At the r2SCAN meta-GGA level, CrIr3 [#63] (remark: doubtful: a missing or small moment may come from starting with too little spin, or none) shows an enthalpy of formation of -0.2 eV atom⁻¹.
According to DFT (PBEsol), CaCoGe2Ni [#119] (-3% biaxial strain in the (001) plane) has an average volume per atom of 15 Å^3/atom.
At the DD-r2SCANH level, C6H7N3OS [#14] (at 2 GPa) shows a computed Eg of 4.3 eV.
According to rVV10, MgS [#136] (remark: doubtful: it includes the strain energy of another functional's geometry) has an enthalpy of formation of -1.6 eV atom⁻¹. When MgS (Fm-3m) is measured, the formation enthalpy is -346 kJ/mol (298.15 K).
At the WC level, As2FePdSr [#22] shows a DOS within ~0.4 eV of EF of 0.549 states/eV per atom and a maximum site-projected spin moment of 2.507 Bohr magnetons.
According to r2SCAN meta-GGA, Cd2SSe [#66] has an enthalpy of formation of -0.7 eV atom⁻¹.
According to r2SCAN meta-GGA, Ga4Nb3O16Ta [#5] (-3.6% uniaxial strain along [001]) has an average volume per atom of 10 Å^3/atom.
At the DFT (PBEsol) level, Gd4PSnTe2 [#74] (C2/m order with 46% unlike pairs) shows an enthalpy of formation of -1.4 eV atom⁻¹.
According to DFT-LDA, H2O6P2Zr [#164] (+0.8% biaxial strain in the (0001) plane) has a computed min. direct gap of 4.185 eV.
According to evGW0@PBEsol, H4Si [#15] has a computed Eg of 9.3 eV.
According to r2SCAN meta-GGA, LaPdMnGe2 [I-4m2] (spins parallel) has a computed Eg of 0.0 eV.
At the DFT-LDA level, C10H8Cl2AgI2N2 [#2] (-1.2% biaxial strain in the (001) plane) shows a DOS within ~0.4 eV of EF of 0.110 states/eV per atom.
At the TM level, Ag2MgSe4Te [#74] shows a computed Eg of 0.0 eV.
At the MACE-MPA-0 (machine-learned potential) level, Pt3Sb2Sn [#63] shows a K0 of 119 GPa.
According to r2SCAN meta-GGA, CaO6SrTi2 [#31] (on the lattice of SrCaZr2O6) has an average nearest-neighbour interatomic distance of 2.013 Å and a ⟨d⟩ from the Ti site to its 6 NNs of 2.069 Å.
According to r2SCAN+rVV10, Ag3Ge [P63/mmc] has a DOS within ~0.2 eV of EF of 0.256 states/eV per atom.